LDA predicts that Cs2AcLaTeS3 in Pm has a calculated band-gap energy of 1.81 eV.

HSE06 predicts that Au5Cr in C2/m (remark: not the ground state) has a calculated band-gap energy of 0.00 eV.

PBEsol0 gives Y2Se3 in C2/c a calculated band-gap energy of 2.77 eV.

r2SCAN predicts that PtTa2 in I4/mmm has a calculated band-gap energy of 0.00 eV.

r2SCAN gives digallium trisulfide in Pbcn a calculated band-gap energy of 1.04 eV. Experiment gives Ga2S3 (α) an optical gap of 3.42 eV (77 K).

RS-DDH predicts that Cu2CaSiS4 in I-42m (+1.6% uniaxial strain along [100]) has a calculated band-gap energy of 3.12 eV.

HSE06 gives scheelite-type strontium molybdate(VI) a calculated band-gap energy of 5.26 eV.

PBEsol+DMFT gives Au2RuY3 in P4/mmm a calculated band-gap energy of 0.00 eV.

HSE06 gives Cd4PtCu in P4/mmm a calculated band-gap energy of 0.00 eV.

PBEsol predicts that SnIr3Ti3Li3Si2 in Imm2 (+0.75% biaxial strain in the (100) plane) has a calculated band-gap energy of 0.96 eV.

HSE06 gives Ti3As4 in I-43d a calculated band-gap energy of 0.00 eV.

LDA gives CdAgNaGeSe4 in I-4 (+1% uniaxial strain along [100]) a calculated band-gap energy of 0.65 eV.

HISS predicts that In4SbN3 in P-43m has a calculated band-gap energy of 0.00 eV.

DD-r²SCANH+SOC predicts that Ba4Ge3O10 in I4/mmm has a calculated band-gap energy of 2.74 eV.

GW (G0W0@r²SCAN) gives Cu2SiO3 in Cmc21 a calculated band-gap energy of 2.83 eV.

r²SCANh predicts that LiTaIrAl in F-43m (+4.5% biaxial strain in the (001) plane) has a calculated band-gap energy of 0.84 eV.

PBEsol gives NbRhSn in F-43m a calculated band-gap energy of 0.68 eV.

HSE06+D3(BJ) gives HfSnS4 in Cm a calculated band-gap energy of 1.81 eV.

HSEsol predicts that Y3SbSe2 in Immm has a calculated band-gap energy of 0.00 eV.

HSE12s gives Y2CrN in R-3m (+3% biaxial strain in the (0001) plane, other dimensions held) a calculated band-gap energy of 0.00 eV.

LAK predicts that rock-salt ScN in Fm-3m (+1.5% biaxial strain in the (110) plane) has a calculated band-gap energy of 0.54 eV. Experiment gives unstrained ScN (Fm-3m) a band gap of 0.9 eV.

PBEsol predicts that InGa5As3Sb3 in P3m1 (+2.4% biaxial strain in the (0001) plane) has a calculated band-gap energy of 0.00 eV.

PBEsol0 gives ordered Cd0.5Hg0.5S0.5Te0.5 in Pmm2 (remark: doubtful: the run may have ended in a false, metastable or unconverged electronic or spin state) a calculated band-gap energy of 0.17 eV.

GLLB-SC gives Se5S3 in P1 (at 4 GPa) a calculated band-gap energy of 1.82 eV.